Compound & Symmetry & Case & Theory & Remark & Formation energy per atom [eV atom⁻¹] & expt. \\
\hline
SnGeTe$_{3}$ & P$\bar{3}$1m & - & PET-OMat-S (machine-learned potential) & doubtful: it includes the strain energy of another functional's geometry & -0.1 & - \\
ordered In$_{0.5}$Al$_{0.5}$Sb & P$\bar{4}$m2 & - & HSE06 & - & -0.2 & - \\
Pt$_{5}$Se$_{3}$S & P1 & - & PBEsol & - & -0.3 & - \\
SrRhAuGa$_{2}$ & P4/nmm & - & PBEsol & - & -0.7 & - \\
double perovskite LiLa$_{2}$ReO$_{6}$ & - & - & PBEsol & - & -2.7 & - \\
lutetia & R$\bar{3}$c & - & N12 & doubtful: it includes the strain energy of another functional's geometry & -3.5 & Lu2O3 (Ia-3): formation enthalpy -1878.2 kJ/mol (298.15 K) \\
RbKSe$_{5}$ & Cm & - & r2SCAN+D3(BJ) & - & -0.7 & - \\
BaScZn2 & P4/mmm & - & PBEsol & - & -0.2 & - \\
ScAgF$_{4}$ & P2$_{1}$/c & - & r2SCAN & - & -3.2 & - \\
RbScO2 & I-42d & - & vdW-DF & doubtful: it includes the strain energy of another functional's geometry & -3.0 & - \\
SrCdH$_{4}$F$_{8}$ & F222 & - & HSE06 & - & -2.4 & - \\
HfPd$_{2}$Cu & Pmmn & - & r2SCAN+SOC & doubtful: it includes the strain energy of another functional's geometry & -0.6 & - \\
ZrIrPdAl & F$\bar{4}$3m & - & r2SCAN & - & -0.9 & - \\
Pt$_{4}$NiCo$_{5}$ & Cmmm & - & AM05 & doubtful: it includes the strain energy of another functional's geometry & 0.0 & - \\
ScLiHfSe$_{4}$ & Imma & - & SG4 & - & -1.4 & - \\
NiAs-type scandium monotelluride & - & - & r2SCAN+SOC & doubtful: it includes the strain energy of another functional's geometry & -1.4 & - \\
BaCuO$_{4}$ & P$\bar{1}$ & - & r2SCAN & - & -1.3 & - \\
Rb2CdZn2O4 & C2/m & - & GAM & doubtful: it includes the strain energy of another functional's geometry & -1.1 & - \\
Cs$_{2}$KI$_{3}$ & P$\bar{3}$m1 & - & r2SCAN & - & -1.9 & - \\
beta-RbCuC$_{2}$ & - & - & optB88-vdW & doubtful: it includes the strain energy of another functional's geometry & 0.2 & - \\
Ga$_{8}$S$_{8}$Te$_{3}$Se & Pmm2 & - & HSE06 & - & -0.7 & - \\
WRu$_{5}$Si$_{4}$ & P4/mmm & - & WC & - & -0.5 & - \\
Pd3NiSe8 & C2/m & - & LDA & doubtful: it includes the strain energy of another functional's geometry & -0.3 & - \\
Hf$_{2}$SiAsTe$_{2}$ & P$\bar{4}$m2 & 2D form, 1 layer thick & HSE06+D3(BJ) & doubtful: it includes the strain energy of another functional's geometry & -0.8 & - \\